First-principles data

We ran Boltzmann equation in r2SCAN on Cs2Zr(BO3)2 [R-3m] and found that its off-diagonal fraction κ_OD/κ_L at room temperature (BTE, r2SCAN) is 12.00 %, its ratio of the largest to the smallest principal lattice thermal conductivity at room temperature in r2SCAN with van der Waals interactions is 3.01, its minimum principal component of κ_ph(300 K) from the BTE at the r²SCAN level is 1.03 W m-1 K-1, its r2SCAN+vdW average phonon linewidth-to-frequency ratio at room temperature is 3.1 % and its BTE-calculated mean phonon thermal conductivity κ_ph at room temperature using the r²SCAN functional is 2.40 W m-1 K-1.
We ran r2SCAN+D4 on the (0001) surface of AlGeSe3 [P-31m] and found that its ionization energy is 6.07 eV.
We ran r2SCAN+rVV10 on CuAu2SbTe4 [I-42m] and found that its D_calc is 7.50 g/cm3, its E_compound − E_competing phases is 118 meV per atom, its crystal binding energy relative to isolated atoms is 3.05 eV per atom and its DOS(E_F) is 0.37 per eV per atom.
We ran r²SCAN on Hf3Zr2N4 [C2/m] and found that its DOS(E_F) is 0.453 per eV per atom.
We ran r²SCAN on CrThN2 [P4/nmm] and found that its D_calc is 9.71 g/cm3, its E_compound − E_competing phases is 316 meV per atom, its crystal binding energy relative to isolated atoms is 5.86 eV per atom and its DOS(E_F) is 0.21 per eV per atom.
We ran HSE on CaLaAlO4 [I4mm] and found that its calculated direct band gap is 4.93 eV.
When the (112) surface of VWNi6 [P4/mmm] is calculated with r²SCAN, the workfunction is 5.04 eV.
When Y3CSb [P4/mbm] is calculated with rev-vdW-DF2, the atomic volume is 22.8 A^3/atom.
We ran r²SCAN on Zr4ON [P-3m1] and found that its 300 K resistivity of 8-nm-wide square nanowires calculated with the r²SCAN functional is 49.9 μΩ-cm.
When LaIrGeSi2 [I4mm] is calculated with the Boltzmann equation for a metal (r2SCAN, scaled by Ziman's formula, with PBEsol's spin-orbit correction), the electrical resistivity due to phonon scattering at 77 K in the Ziman approximation, using r2SCAN with any correction for spin-orbit interaction is 4.04 μΩ-cm.
We ran r²SCAN on V2NH [R-3m] and found that its D_calc is 6.06 g/cm3, its E_compound − E_competing phases is -3 meV per atom, its crystal binding energy relative to isolated atoms is 4.96 eV per atom and its DOS(E_F) is 0.43 per eV per atom.
When Ta4SnC2 [Cmcm] is calculated with r²SCAN, the magnetic moment per atom is 0.00 μ_B/atom.
When the (100) surface plane of BaSrDySbO6 [F-43m] is calculated with r²SCAN, the γ_surf is 1.17 J/m^2.
When the (20-21) surface of Rb2Cd2Si2O7 [P-31m] is calculated with r2SCAN+rVV10, the γ_surf is 0.84 J/m^2.
When CuPt-ordered GaAlAs2 is calculated with HSE, the smallest vertical energy difference, up to 5 eV, between the electron band and the next band near the conduction band edge in HSE06 is 0.94 eV.
We ran AMSET without the carriers' screening of phonons (r2SCAN's bands fitted to HSE06's, with spin-orbit coupling) on AgCuCdSiTe4 [I-4] and found that its n-type Seebeck coefficient S (10¹⁹ cm⁻³, 600 K, AMSET) is -200 uV/K and its 1/τ_POP (electrons, pure crystal, 600 K) is 32.3 per ps.